DFT results

[DFT-r2SCAN] Ca8Ir2Pd (Cm): states at the Fermi level = 0.62 per eV per atom
[DFT-r2SCAN] SrMg₅Si₃ (Cmcm, No. 63): states at the Fermi level = 0.040 per eV per atom